First-principles data

Task: estimate the PBEsol result for SnGaSr (space group No. 194).
Answer: net magnetic moment μ 0.00 μ_B/atom

Q: What does r2SCAN give for BaLi$_2$GeS$_4$ (space group No. 121)?
A: The net magnetic moment μ is 0.00 μ_B/atom.

Q: What does r2SCAN give for AuSbN$_2$ (space group No. 122)?
A: The net magnetic moment μ is 0.00 μ_B/atom.

Q: What does HSE06 give for CdNa$_2$GeS$_4$ (space group No. 31)?
A: The net magnetic moment μ is 0.00 μ_B/atom.

Q: What does r2SCAN give for Ga$_2$CaGe$_2$O$_8$ (space group No. 15)?
A: The net magnetic moment μ is 0.00 μ_B/atom.

Task: estimate the r2SCAN result for Zn$_5$Ag$_5$Na$_2$ (space group No. 47).
Answer: net magnetic moment μ 0.00 μ_B/atom

Q: What does r2SCAN give for BeZn$_4$S$_5$ (space group No. 82)?
A: The net magnetic moment μ is 0.00 μ_B/atom.

Task: estimate the r2SCAN result for NbNiSr$_2$O$_6$ (space group No. 87) (remark: the magnetic order is undecided).
Answer: net magnetic moment μ 0.00 μ_B/atom

Q: What does r2SCAN give for Y2Pt (space group Pnma)?
A: The net magnetic moment μ is 0.00 μ_B/atom.

Q: What does r2SCAN give for CuHf$_4$Ge$_4$ (space group No. 12)?
A: The net magnetic moment μ is 0.00 μ_B/atom.

Task: estimate the PBEsol result for V$_5$TiC$_4$ (space group No. 12).
Answer: net magnetic moment μ 0.00 μ_B/atom

Q: What does r2SCAN give for Ga$_8$Mg$_7$Ag$_{16}$GeF$_{56}$ (space group No. 12)?
A: The net magnetic moment μ is 0.00 μ_B/atom.

Task: estimate the r2SCAN+rVV10 result for Au$_4$Ca$_4$Ba$_3$ (space group No. 71).
Answer: net magnetic moment μ 0.00 μ_B/atom

Task: estimate the r2SCAN result for Ga$_3$YSrO$_7$ (space group No. 35).
Answer: net magnetic moment μ 0.00 μ_B/atom

Task: estimate the B3LYP result for Mg8Hg7SnO16 (space group C2/m).
Answer: net magnetic moment μ 0.00 μ_B/atom

Q: What does HSE06 give for Sr2ScTaO6 (space group P21/c)?
A: The net magnetic moment μ is 0.00 μ_B/atom.